DFT results

| compound | space group | method | remark | result |
|---|---|---|---|---|
| Rh6Na11RbF36 | P3 | r2SCAN meta-GGA | - | E_f -2.35 eV atom⁻¹ |
| LiScCo2Sn2 | P-3m1 | r2SCAN meta-GGA | - | density ρ 6.48 g/cm^3; ΔE vs. competing phases 114 meV atom⁻¹; E_coh per atom 3.83 eV atom⁻¹; density of states at the Fermi level 0.33 per eV per atom |
| Sr4SiTeSe | I212121 | r2SCAN meta-GGA | - | E_f -1.39 eV atom⁻¹ |
| Sr2TiGeO6 | P4/mmm | r2SCAN meta-GGA | - | bulk elastic modulus 191 GPa |
| Pd20Y3Si6 | Fm-3m | r2SCAN meta-GGA | - | net magnetic moment μ 0.00 Bohr magnetons per atom |
| AlTi6O3 | P63/mmc | DFT (PBEsol) | - | G 114 GPa; elastic modulus 283 GPa |
| KNa2BiO4 | C2/m | HSE06 hybrid DFT | - | computed electronic band gap 2.48 eV |
| Sn4MnCd3Ag8Te12SeS3 | Pm | r2SCAN+rVV10 | - | G 13 GPa; elastic modulus 35 GPa |
| Ga5Li3N6 | R3m | HSE06 hybrid DFT | - | computed direct gap Eg^dir 2.97 eV; computed fundamental gap including spin–orbit effects 2.97 eV; density ρ 5.14 g/cm^3; ΔE vs. competing phases 72 meV atom⁻¹ |
| Cu4Ba3P2(01-13) slab | P-3m1 | r2SCAN+rVV10 | - | surface energy 0.74 J m-2 |
| Sr5Pt2CuAgSb4Cl2 | P3m1 | r2SCAN+rVV10 | - | density ρ 6.15 g/cm^3; ΔE vs. competing phases 187 meV atom⁻¹; E_coh per atom 4.04 eV atom⁻¹; density of states at the Fermi level 0.34 per eV per atom |
| ZrTaRu2 | Fm-3m | r2SCAN+rVV10 | the magnetic order is undecided | maximum on-site magnetic moment 0.19 μ_B; magnetization 0.05 T; magnitude of the spin polarisation of the Fermi-level density of states 40 %; energy gain of the FM state over the most stable alternative spin configuration 1 meV per magnetic atom |